Within LDA, monoclinic Au2Ge2In2Mg3 in Cm, #8 is found to have a DOS within ~0.4 eV of EF of 0.310 states/eV per atom.
tetragonal AlAu2Ti5 in I4/mmm, #139 was studied in HSE06, where its DOS within ~0.2 eV of EF equals 0.556 states/eV per atom.
As measured, B2Nb3 (P4/mbm) has a work function of 3.35 eV (extrapolated to 0 K from linear high-temperature dependence). Within r2SCAN, the (101) facet of tetragonal B2Nb3 in P4/mbm, #127 (thickness t = 4.3 Å) is found to have a workfunction of 3.7 eV.
Within PBEsol, Cu_Zn in Al2O4Zn spinel (on 1 of 8 sublattice sites) is found to have a total spin magnetic moment of the cell of 1 μ_B and a maximum atom-resolved spin moment of 0.621 μ_B.
Within HSE06, V_Cu[0] (site 2 of 7) in orthorhombic Cu14GeZn in Amm2, #38 (vs. pure elements, 48 atoms/cell) (remark: doubtful: it includes the strain energy of another functional's geometry) is found to have a formation enthalpy of 1.1 eV.
The (110) facet of B27 SiTi (thickness t = 4.7 Å) was studied in PBEsol, where its E_surf equals 2.0 J m-2.
Within vdW-DF-cx, the (10-11) surface of ilmenite-type MgGeO3 in R-3 (12.3 Å film) is found to have an EA of 3.4 eV.
Within HSE06, a (010) film of Bi5Sb7 (thickness ≈ 13 Å, indexed as {11-20} in the underlying hexagonal cell) is found to have an E_vac − E_VBM of 4.5 eV.
The (010) facet of orthorhombic Cr2V in Cmcm, #63 (thickness t = 6.1 Å) was studied in PBEsol, where its DOS within ~0.2 eV of EF equals 1.090 states/eV per atom.
Within PBEsol, Fe_Al[0] (next to 6 Co and 2 Fe) in orthorhombic Al6Co5Fe in Cmmm, #65 (supercell of 36 atoms) is found to have a DOS within ~0.4 eV of EF of 0.467 states/eV per atom, a spin polarization near EF of 5.69 %, a total spin magnetic moment of the cell of 4.357 μ_B and a maximum atom-resolved spin moment of 2.659 μ_B.
Hf4Se7Te in P3m1 was studied in rev-vdW-DF2, where its DOS within ~0.4 eV of EF equals 0.186 states/eV per atom.
Y_Ca in rhombohedral BaCa in R-3m, #166 (on 1 of 16 sublattice sites) was studied in HSE06, where its DOS within ~0.4 eV of EF equals 1.220 states/eV per atom.
Within N12, tetragonal FeKO4RbTl in I-4, #82 (remark: not the ground state) is found to have a ΘD (elastic) of 204.1 K.
The (10-10) facet of hexagonal GaLa6Sb2 in P-62m, #189 (thickness t = 7.4 Å) was studied in r2SCAN+D3(BJ)-ATM+SOC (remark: doubtful: it includes the strain energy of another functional's geometry), where its E_surf equals 1.0 J m-2.
W_Ga in GaNTi2 MAX phase (on 1 of 8 sublattice sites) was studied in optPBE-vdW (remark: doubtful: it includes the strain energy of another functional's geometry), where its energy of substitution equals 2.0 eV.
monoclinic AlNb2O8Y in C2, #5 was studied in PBEsol, where its direction-averaged optical dielectric constant equals 5.620 and its direction-averaged n(0) equals 2.371.